Computed values

| Compound | System | Method | Remark | Result |
|---|---|---|---|---|
| a-O-Hf (33.3 at.% Hf, balance O) | Y_{Hf}, site-averaged | r²SCAN | the same calculation in HSE06 failed its lab check; a learned potential made the glass | transition level ε(0/-1) measured from the VBM 0.27 eV |
| Co0.65Hf0.18Nb0.1Ta0.07 amorphous alloy | - | r²SCAN | a learned potential made the glass | harmonic vibrational heat capacity per unit mass at 500 K 0.264 kJ/(kg K); harmonic vibrational heat capacity per unit mass at 600 K 0.266 kJ/(kg K) |